Calculated properties

[MACE-MPA-0 (machine-learned potential)] RuRh2Co (space group P4/mmm, no. 123): lowest optical phonon at the zone centre (negative if imaginary) = 131.0 cm⁻¹
[rev-vdW-DF2] (11-20) BaPdAgZn surface (space group R3m, no. 160), 6.7 Å film (remark: doubtful: it includes the strain energy of another functional's geometry): surface energy = 0.80 J/m²
[HSE12s] (100) PbTi2O5 surface (space group Pmmn, no. 59), 9.3 Å film: ionization potential = 6.30 eV
[r2SCAN+SOC] Rh8Ni (space group I4/mmm, no. 139): calculated band gap = 0.00 eV
[DFT (PBEsol)] Sc3PdAg3O8 (space group C2/m, no. 12), neutral scandium-on-silver antisite defect (Sc_Ag) (site 2 of 2), 30-atom cell (remark: doubtful): calculated widest gap near the Fermi level = 0.252 eV
[hybrid DFT (HSE06)] Ta4ReWMn2 (space group Pmm2, no. 25): volume = 15.4 Å³ per atom
[hybrid DFT (HSE06)] TiPtO4 (space group I41md), P substituting for O (next to 2 Pt and 1 Ti), 1 in 24 (remark: doubtful: it includes the strain energy of another functional's geometry): substitution energy = 3.71 eV
[r2SCAN+SOC] (101) Ag2Cu3 surface (space group P4/mmm, no. 123), 8.3 Å film (remark: doubtful: it includes the strain energy of another functional's geometry): surface energy = 1.44 J/m²